Computed values

r²SCAN run on orthorhombic La-Li-Sn compound La3Li2Sn2 (#71), (001) in-plane biaxial strain of +2.4%, no out-of-plane cell relaxation finished: theoretical E_gap = 0.00 eV
BEEF-vdW run on AuAg4 (I4/m) finished: DOS within ~0.2 eV of EF = 0.271 states/eV per atom